According to r2SCAN, LaPtPd$_2$Ga$_2$ (#65) (-1.2% isotropic strain within the (010) plane) has an electronic DOS in a window of about ±0.2 eV centered on the Fermi energy of 0.454 states/eV per atom, an E$_{strain}$ of 4.329 meV per atom and an average in-plane stress (σ$_{xx}$ + σ$_{yy}$)/2 (tensile > 0) of -3.156 GPa.

At the HSE06 level, Rh$_4$Ir (#166) shows an electronic DOS in a window of about ±0.2 eV centered on the Fermi energy of 0.882 states/eV per atom.

According to BLYP, Zr$_2$VFe$_3$ (#166) (120° magnetically ordered state) has an electronic DOS in a window of about ±0.2 eV centered on the Fermi energy of 1.110 states/eV per atom and a largest local spin magnetic moment μ$_{spin}$ of 0.014 Bohr magnetons.

According to rev-vdW-DF2, MoSTe (#166) has an electronic DOS in a window of about ±0.2 eV centered on the Fermi energy of 0.289 states/eV per atom.

At the r2SCAN level, B$_3$AlN$_3$Sb (#6) shows an electronic DOS in a window of about ±0.2 eV centered on the Fermi energy of 0.138 states/eV per atom.

At the HSE06 level, PtNi$_7$ (#187) (remark: doubtful: the cells may be in different spin or electronic states, so their differences needn't come from the stated change) shows an electronic DOS in a window of about ±0.2 eV centered on the Fermi energy of 0.423 states/eV per atom, a spin polarization near the Fermi level of -51.16 % and a largest local spin magnetic moment μ$_{spin}$ of 1.015 Bohr magnetons.

At the PBEsol level, SrMg$_4$Ge$_3$ (#123) shows an electronic DOS in a window of about ±0.2 eV centered on the Fermi energy of 0.197 states/eV per atom.

At the rMS-RPBEl level, MnIrNiAl (#47) shows an electronic DOS in a window of about ±0.2 eV centered on the Fermi energy of 0.358 states/eV per atom, an average v$_F$ of 4.734 10⁵ m/s, a spin polarization near the Fermi level of 28.99 % and a largest local spin magnetic moment μ$_{spin}$ of 3.588 Bohr magnetons.

At the WC level, Sc$_2$PtAl$_4$Pb$_2$ (#139) shows an electronic DOS in a window of about ±0.2 eV centered on the Fermi energy of 0.400 states/eV per atom.

At the AM05 level, CaCuZn$_2$Se$_4$ (#121) shows an electronic DOS in a window of about ±0.2 eV centered on the Fermi energy of 0.971 states/eV per atom.

At the HSE06 level, Ce$_2$Ir$_3$PdSi$_4$ (#115) (under 2.5 GPa pressure) shows an electronic DOS in a window of about ±0.2 eV centered on the Fermi energy of 0.438 states/eV per atom, a spin polarization near the Fermi level of -4.30 % and a largest local spin magnetic moment μ$_{spin}$ of 0.934 Bohr magnetons.

At the PBEsol level, NbFeAs (#189) (remark: not the ground state) shows an electronic DOS in a window of about ±0.2 eV centered on the Fermi energy of 0.835 states/eV per atom, a spin polarization near the Fermi level of 18.60 %, a VRH shear modulus G of 95.69 GPa, a VRH-averaged elastic modulus E of 252.1 GPa, an elastic modulus C$_{11}$ of 350.2 GPa and an elastic modulus C$_{12}$ of 154.4 GPa.